Calculated properties

formula & system & method & computed energy gap [eV] \\
\hline
Au3Cu & (0001) film, about 12 Å thick ({0001} on the underlying hexagonal axes) & vdW-DF3-opt2 & 0.00 \\